compound; symmetry; system; theory; remark; substitution energy [eV]
barium nickel oxide (BaNiO3); P63mc; Cs substitutional on Ba (Cs_Ba), sublattice concentration 1/6; DFT-HSE06; doubtful: it includes the strain energy of another functional's geometry; 6.19
cubic perovskite CdF3Rb; -; Ag substitutional on Cd (Ag_Cd), sublattice concentration 1/7; PET-OMat-S (machine-learned potential); -; 3.23